Formula, Symmetry, Method, Remark, Mean electron mass [m_e]
magnesium zinc selenide (MgZn2Se3), Pmn21, DFT-r2SCAN, -, 0.16
BrFr6IS2, P-6m2, DFT-r2SCAN, -, 0.32
KSeO4, P-1, DFT (LDA), -, 1.32
magnesium lead sulfide (MgPb3S4), P3m1, GLLB-SC, -, 0.59
LiOSeY, R3m, DFT (LDA), -, 0.49
AsFNa2Sr, P4/mmm, DFT-r2SCAN, -, 0.19
S6SeSn4Te, R3m, optPBE-vdW, doubtful: the gap is so narrow that the bands may be inverted, 0.41
Al5As2Sb3, R3m, AM05, -, 0.10
cesium indium sulfide (CsInS2), I-4m2, DFT-r2SCAN, -, 0.27
cesium potassium bromide (CsK2Br3), I4/mmm, DFT-r2SCAN, -, 0.40
magnesium mercury sulfide (MgHgS2), Pmc21, DFT-PBEsol, -, 0.16
SnSiO4, P2221, DFT-PBEsol, -, 0.66
strontium gallium bismuth oxide (Sr2GaBiO6), C2/m, AM05, -, 0.53
lithium yttrium telluride (LiYTe2), R-3m, r²SCAN-L, -, 0.43
Na2SrSnCl6, R3, DFT-PBEsol, -, 1.36
cesium strontium cadmium chloride (Cs2SrCdCl6), Fm-3m, mBEEF, -, 0.50
Al5As3In2P4, R3m, DFT-PBEsol, -, 0.34
Hf3S5Se, Cm, r²SCAN+rVV10, doubtful, 0.60
CsRb2TlCl4, I4/mmm, DFT-r2SCAN, -, 0.76
AgAl3As2Se2, P-4m2, DFT-PBEsol, -, 0.12
GaInO8P2, C2, r²SCAN+rVV10, -, 0.56
AgBrCl3RbTl2, Pm, DFT-r2SCAN, -, 0.40
BrClI4Rb2Zr, I4mm, mBEEF, doubtful, 1.61
cesium potassium sulfide (Cs3KS2), P-4m2, DFT-PBEsol, -, 0.35